compound, space group, case, theory, remark, result
gas-phase oxidative addition of CH₃CH₂I at Ir(hfac)(CO) to form Ir(C₂H₅)(hfac)I(CO), -, hfac: hexafluoroacetylacetonate, transition-state theory with Eckart tunneling on ωB97M-V//ωB97X-D3(BJ), "this method missed its lab check on rates; overstated, as the saddle lies below the reactants; may be far slower at low pressure; backside and radical paths weren't searched", log10 of the reaction efficiency k/k_coll at 100 °C in the high-pressure limit 0.0; log10 of the reaction efficiency k/k_coll at 200 °C in the high-pressure limit -0.1; log10 of the reaction efficiency k/k_coll at 300 °C in the high-pressure limit -0.6; log10 of the reaction efficiency k/k_coll at 400 °C in the high-pressure limit -1.4
In-adatom-stabilized clean InN(0001)-(2×2) surface, -, "reaction Al(CH3)3(g) → Al(CH3)2* + CH3* (dissociative adsorption; Al(CH3)2 goes to the In rest atom and CH3 to the In adatom) at an adatom and the nearest rest atom (bare In and bare In), surface supercell of 1.30 nm²", r2SCAN+rVV10, this method missed its lab check on barriers, activation barrier relative to the adsorbed state 0.28 eV; ΔE_TS with reactants at infinite separation as reference -1.01 eV; activation energy of the reverse reaction starting from an intermediate 0.12 eV; max(E_j − E_i) over all states i and later states j of the reaction path 0.28 eV
"SiO₂(101) (α-cristobalite, single SiOH: 4.9 nm⁻²)", -, "Zr atom (in Cl2Zr; bonded to 2 Cl, and to 2 O of the surface) of the adsorbed product of the step O-H* + O-ZrCl3* → (O)2ZrCl2* + HCl (earlier: ZrCl4 binds at O-H and loses Cl as HCl), coverage 0.61 × 10¹⁴ cm⁻²", r2SCAN ΔSCF on r2SCAN+rVV10 geometries, not checked against measurements; the product may have lower forms; less sure for a transition metal in a compound, Zr 3d5/2 binding energy shift relative to Zr bonded to 4 Cl in gas-phase ZrCl₄ -0.84 eV; Zr 3d5/2 initial-state shift vs. Zr bound to 4 Cl in ZrCl₄(g) -0.40 eV; final-state relaxation contribution to the Zr 3d5/2 chemical shift from zirconium bonded to 4 chlorine atoms in the free ZrCl₄ molecule -0.44 eV
amorphous indium zinc oxide with an atomic In:Zn ratio of 2:1, -, "In atom (bonded to 6 O; 3.28 Å from the defect) at an O vacancy holding two H (charge +2; as one H on metal and a hydroxyl; the missing O was bonded to 4 In; nearest metals In at 1.9 Å, In at 2.4 Å, In at 2.5 Å, In at 2.9 Å and Zn at 3.5 Å)", LAK on r2SCAN geometries, "such values missed their lab check, which had only other elements; a learned potential made the glass", ¹¹⁵In nuclear quadrupole coupling constant (C_Q) -336 MHz
the aqueous cleavage of the Si-C bond of Si(OH)2F-CH3 (a cluster model of a low-k organosilicate) by two HF, -, "3 further explicit waters, etchant at 1 mol/L, its parts already together, a second alternative to the lowest path found, associative path", PBE0-D3(BJ)/SMD//B3LYP-D4, this method missed its lab check, Gibbs free energy of activation ΔG‡ at 25 °C for the greatest climb from the reactants or any previously reached minimum 154.5 kJ mol⁻¹
amorphous HfO₂ surface bearing 6.7 OH groups per nm², -, "reaction O-H* + ZnEt2 → O-ZnEt* + C2H6 (first ligand exchange), surface supercell of 1.19 nm²", r2SCAN+rVV10, one patch of a glass that a learned potential made, "ZPE correction to the activation barrier, relative to the adsorbed state -0.10 eV; ΔE_ZPE of the TS with respect to the separated reactants -0.08 eV; zero-point correction to E_ads before reaction 0.03 eV; ZPE correction to the reaction energy, separated reactants → separated products 0.03 eV"
"bare CoSi2(111), ending in a Si-Co-Si trilayer", -, "ordered monolayer of the phosphonic acid C12H27O3P (R-PO(OH)2 → RPO3H* + ½ H2, R = dodecyl)", optB88-vdW on rev-vdW-DF2 geometries, "not checked against measurements; a small difference, which magnifies errors; at one density or more, a proton has passed between the heads, so the equation gives their average form; at one density or more, includes a rearrangement of the surface", "reaction energy ΔE_r per molecule inserted into the monolayer (from 3.28 to 4.10 molecules/nm², negative if downhill) -3.2 eV"
Si, -, "substitutional Br impurity (Br_Si), 1 × 10²⁰ cm⁻³ defects in the +2 charge state, 1 unpaired electron each, excluding scattering by free carriers", PBEsol (partly with r2SCAN force constants) + T-matrix and Boltzmann transport, "the same calculation in r2SCAN missed its lab check on dopants that give free carriers; leaves out scattering by the defect's spin or reorientation; from a small supercell, whose images affect the defect strongly", mean defect scattering rate of 1 THz phonons 0.75 ns⁻¹; mean defect scattering rate of 1.5 THz phonons 5.8 ns⁻¹; mean defect scattering rate of 2 THz phonons 200 ns⁻¹; mean defect scattering rate of 3 THz phonons 160 ns⁻¹; mean defect scattering rate of 4 THz phonons 150 ns⁻¹; mean defect scattering rate of 6 THz phonons 100 ns⁻¹
sinoite (Si₂N₂O), -, "Al–Al complex (Al_Si–Al_Si), lowest-energy configuration for each charge state", DD-r2SCAN, not checked against measurements, "ΔV_rel (q = +1, E_F = E_V) 10.8 Å3; relaxation volume at charge +1, Fermi level at the bottom of the conduction band 20.9 Å3"
hexagonal La₂O₃, -, "Ge–N complex (Ge_La–N_O), charge +1, spin 1/2, on the O site with 4 La at a mean 2.39 Å, about C1 symmetry, nucleus: La with 7 O at 2.40 to 2.75 Å, 4.98 Å from the atom with the most spin", HSE06 hybrid DFT, this charge is never the stable one; the isotropic part lacks core polarization, ¹³⁹La Fermi contact hyperfine coupling 22.6 MHz; anisotropic ¹³⁹La hyperfine coupling constant b (A∥ = a + 2b) 5.86 MHz
gas-phase insertion pathway from SiH₂Cl₂ + SiHCl to SiH₂ClSiHCl₂, -, -, transition-state theory with Eckart tunneling on ωB97M-V//ωB97X-D3(BJ), "this method missed its lab check on rates; overstated, as the saddle lies below the reactants; may be far slower at low pressure", log₁₀ of the second-order rate constant (cm³ molecule⁻¹ s⁻¹) in the infinite-pressure limit at 100 °C -15.2; log₁₀ of the second-order rate constant (cm³ molecule⁻¹ s⁻¹) in the infinite-pressure limit at 200 °C -15.0; log₁₀ of the second-order rate constant (cm³ molecule⁻¹ s⁻¹) in the infinite-pressure limit at 300 °C -14.9; log₁₀ of the second-order rate constant (cm³ molecule⁻¹ s⁻¹) in the infinite-pressure limit at 400 °C -14.7
InP, -, "In-site Cr (Cr_In), lowest-energy configuration for each charge state", HSE06 hybrid DFT, -, lowest principal value of the force dipole tensor at defect charge q = 0 (positive when it dilates the crystal) -6.8 eV; middle principal value of the elastic dipole tensor P_ij at q = 0 (positive = expands the crystal) -6.4 eV; largest principal value of the elastic dipole tensor in charge state 0 (positive for lattice expansion) -1.2 eV
Mo((CH3)3CN)2(N(CH3)2)2 adsorbed on Mo(321) precovered with 5.4 Si per nm², -, 1.67 nm² cell, RPBE//rev-vdW-DF2, the same calculation in rev-vdW-DF2 missed its lab check on clean surfaces; an adsorbed state may be short-lived; the clean surface was searched harder than the layer, weakening of adsorption relative to the clean surface (positive if weaker) 1.91 eV
"amorphous mixed oxide of indium, gallium and zinc in the atomic proportions 3:2:1", -, "Ga atom (bonded to 4 O; 3.01 Å from the defect) at an O vacancy (charge 0; the missing O was bonded to 3 In; nearest metals In at 1.7 Å, In at 2.0 Å, In at 2.3 Å, Ga at 3.0 Å and Ga at 3.5 Å)", LAK on r2SCAN geometries, such values missed their lab check; a learned potential made the glass, ⁷¹Ga C_Q -14.3 MHz
"amorphous mixed oxide of indium, gallium and zinc in the atomic proportions 1:4:1", -, "O atom (bonded to 2 In and 2 Ga; to 1 In and 2 Ga without the defect; 3.36 Å from the defect) at an O vacancy holding one H (charge -1; as H on metal; the missing O was bonded to 1 In and 2 Ga; nearest metals In at 1.8 Å, Ga at 1.8 Å, Ga at 2.4 Å, Ga at 3.2 Å and Ga at 3.3 Å)", r2SCAN meta-GGA, "such values missed their lab check; a learned potential made the glass; metals trap two of the electrons, and in HSE06 such forms are almost never as stable as charge +1", ¹⁷O quadrupolar coupling constant C_Q 2.87 MHz; electric-field-gradient (EFG) asymmetry η 0.36
bare (101̄0)-oriented wurtzite ZnO substrate, -, "reaction AlMe2* → AlMe* + Me* (further dissociation; following AlMe3 → AlMe2* + Me*; the grafted Al is bonded to two O and one Zn of the surface), surface supercell of 1.34 nm²", r2SCAN+rVV10, -, "R(Al-C) in the transition-state geometry, bond broken 3.74 Å; lower bound on ν‡ (imaginary mode, absolute value) 129 cm⁻¹"
reaction Rh(acac)(cod)* → Rh(cyclo[CH2CH2CHCHCH2CHCHCH])(acac)* + H* on Rh(211), -, "acac: acetylacetonate, cod: 1,5-cyclooctadiene", harmonic transition-state theory on optB88-vdW//rev-vdW-DF2, the same calculation in rev-vdW-DF2 missed its lab check on barriers, decadic logarithm of the forward rate coefficient in s⁻¹ at 200 °C 8.9; decadic logarithm of the forward rate coefficient in s⁻¹ at 300 °C 9.6; decadic logarithm of the forward rate coefficient in s⁻¹ at 400 °C 10.2
vacancy-compensated Y-doped rocksalt ZnO (Y on 12.5% and vacancies on 6.25% of all cation sites), -, "zero stress, one Zn₃₉Y₆O₄₈ special quasirandom structure (SQS)", r2SCAN meta-GGA, the same calculation in r2SCAN+rVV10 missed its lab check, energy relative to the wurtzite phase 86.9 meV per formula unit
Ni2Al3, P-3m1, "N trapped at a vacancy of Ni, N next to 4 Al, including the vacancy's formation, N taken from NH3 with release of H2, removed Ni referred to the pure element", RPBE on rescaled r2SCAN geometries, not checked against measurements, dissolution energy neglecting zero-point vibrations 2.70 eV; solution energy with zero-point vibrational energy (ZPVE) evaluated at the r2SCAN level 2.28 eV
shorted metal-ferroelectric-metal structure of Pca2_1 Hf₀.₅Zr₀.₅O₂(001) with W(110) as top and bottom electrodes, -, "8 cation planes thick, ordered alloy, bcc W strained to fit the film, abrupt single-domain model, polarization counted from cubic fluorite, with Pt in place of the metal of the electrode's first plane at its top interface, at the top electrode", r2SCAN+rVV10, this method missed its lab check; an electrode reconstructed; includes any change in the interface's bonding, change in the interfacial barrier E_C − E_F on ferroelectric switching (P away from minus toward the electrode) -0.89 eV; eff. screening length -0.064 Å
five-coordinate site of ScF₃(100), -, "reaction Sc(N2H4)* + 3 F* → Sc vacancy + ScF3(N2H4)(g) at a top Sc atom (originally bonded to 5 F), cell area 1.62 nm²", HSE06-D3(BJ)//r2SCAN+rVV10, not checked against measurements; includes a rearrangement of the surface; the vacancy's form may be peculiar to r2SCAN+rVV10, etch product desorption energy 6.28 eV
ZnTe (F-43m) with Br on 1.56% of the Te sites (2.8×10²⁰ cm⁻³), -, "periodic array of neutral dopants, at the undoped r2SCAN+rVV10 lattice, no spin-orbit coupling", TASK on r2SCAN geometries, the same calculation in HSE06 missed its lab check; the Fermi level is uncertain; the sampled k-points may miss some valleys, Fermi level with the valence band maximum set to zero 2.999 eV; doping-induced increase in optical bandgap 0.419 eV
"TiN(111), with a full layer of NH in the places of the next N", -, "surface N atom (bonded to 2 H and 3 Ti; donating 2 H bonds to N; 0.2 Å above the adsorbate-free surface's top heavy atom) beside adsorbed atomic H, coverage 1.08 per nm²", r2SCAN+rVV10, an idealized termination, d_N-H 1.02 Å; shortest N–Ti bond length 2.13 Å; N-Ti bond length (max) 2.27 Å; shortest H···acceptor distance for H-bonds donated to N 2.31 Å
cubic Y2O3, Ia-3, "Si on Y's site next to interstitial H, charge +1, spin 1/2, on the Y site with 6 O at a mean 2.28 Å, about C1 symmetry, nucleus: Y with 6 O at 2.22 to 2.34 Å, 3.57 Å from the atom with the most spin", DD-PBE0 on HSE06 geometries, this charge is never the stable one; the isotropic part lacks core polarization, isotropic part of the ⁸⁹Y hyperfine tensor -7.79 MHz; anisotropic ⁸⁹Y hyperfine parameter b (A∥ = a + 2b) -0.63 MHz